{"formula": "monoclinic ordered Ta0.5Nb0.5WS0.5Se3.5", "sg": "Pm", "xc": "rev-vdW-DF2", "density of states within about 0.4 eV of the Fermi level [states/eV per atom]": 0.354}
{"formula": "LaBiOSe2", "sg": "P4/nmm", "case": "(100) surface, 8.2 Å film", "xc": "DFT (PBEsol)", "electron affinity [eV]": 4.23}
{"formula": "trigonal Al3Cu2", "sg": "P-3m1", "case": "neutral point defect Va(Al) (6-fold site), 45-atom simulation cell, Al-rich chemical potentials", "xc": "r2SCAN meta-GGA", "remark": "doubtful", "defect formation energy [eV]": 0.35}
{"formula": "cubic Ag3Co", "sg": "Pm-3m", "xc": "WC", "remark": "doubtful", "density of states within about 0.4 eV of the Fermi level [states/eV per atom]": 1.206, "spin polarisation near the Fermi level [%]": -77.46}
{"formula": "orthorhombic ordered W0.75Mo0.25S2", "sg": "Pmm2", "case": "neutral point defect Va(W) (site 2 of 3), 24-atom cell, μi = μi(pure element)", "xc": "PBE+D3(BJ)", "defect formation energy [eV]": 6.44}
{"formula": "rhombohedral ordered MnTe0.5Se0.5", "sg": "R-3m", "case": "neutral point defect Va(Te), 28 atoms/cell", "xc": "DFT (PBEsol)", "net spin moment of the cell [μB]": 0.002, "largest spin moment on one atom [μB]": 3.830}
{"formula": "Ti", "sg": "P6/mmm", "case": "Ta substituting for Ti (11-fold site), 1 in 36", "xc": "optB86b-vdW", "density of states within about 0.4 eV of the Fermi level [states/eV per atom]": 1.083}
{"formula": "SrSi2", "sg": "P4332", "case": "(001) surface, 8.1 Å film", "xc": "PET-OMat-S (machine-learned potential)", "surface energy [J/m2]": 0.70}
{"formula": "TiWMo2Al12", "sg": "P-1", "xc": "EAM (force field)", "shear modulus (Hill average) [GPa]": 24.61, "Young's modulus (Hill average) [GPa]": 65.36, "highest zone-centre vibration of the computed cell [cm⁻¹]": 284.9}
{"formula": "MnCoP", "sg": "Pnma", "xc": "DFT-LDA", "density of states within about 0.4 eV of the Fermi level [states/eV per atom]": 0.621, "spin polarisation near the Fermi level [%]": -12.79, "largest spin moment on one atom [μB]": 2.515}
{"formula": "TaW", "sg": "Cmmm", "case": "(010) surface, 9.3 Å film", "xc": "DFT (PBE)", "mean distance to the nearest neighbour [Å]": 2.745, "distance between the film's outermost nuclei [Å]": 6.971, "shortest distance between two atoms [Å]": 2.697}
{"formula": "tetragonal ordered Ge0.8Si0.2", "sg": "I-4m2", "case": "point defect P(Si), 1 of 6 replaced", "xc": "DFT (PBEsol)", "substitution energy [eV]": 0.51}